Q: What does PBEsol give for Zr₂Ni₂Ag intermetallic in P4/mbm, tetragonal (remark: without LO-TO splitting)?
A: The top zone-centre optical mode is 254 cm^-1.

Q: What does r2SCAN give for Nb₆Zn₂MgIn₃ intermetallic in I4mm, tetragonal?
A: The density of states within about 0.4 eV of the Fermi energy is 0.436 states/eV per atom and the mixing energy relative to Nb₃ZnIn₂ and Nb₃ZnMg₂ in the P4/mmm structure is -36.90 meV per atom.

Task: estimate the TASK result for Zn replacing Cu (Zn(Cu)) in Pd₇Cu₂ intermetallic in P-31m, trigonal (dopant: Zn, 16.7%).
Answer: density of states within about 0.4 eV of the Fermi energy 1.048 states/eV per atom

Q: What does LDA give for a neutral Ti vacancy in YTiNO2 in I212121 (40-atom cell)?
A: The total magnetization of the cell is 1.999 μ_B and the largest atomic spin magnetic moment is 0.415 μ_B.

Q: What does MACE-MPA-0 (machine-learned potential) give for the (010) surface of Ca3Co4Ga2 in C2/m (8.2 Å film)?
A: The surface energy is 1.05 J/m2.

Q: What does r2SCAN+D3(BJ)-ATM give for Cd₂Mg₂Se₃Te in R3m, rhombohedral?
A: The theoretical band gap is 1.07 eV.

Q: What does r2SCAN+D3(BJ)-ATM give for Hf3Ti2Se10 in C2/m?
A: The theoretical band gap is 0.15 eV.

Q: What does HISS give for Ge₂LaO₇Sc in C2, monoclinic?
A: The theoretical widest gap in the density of states around E_F is 6.797 eV and the theoretical highest occupied to lowest unoccupied eigenvalue gap is 6.797 eV.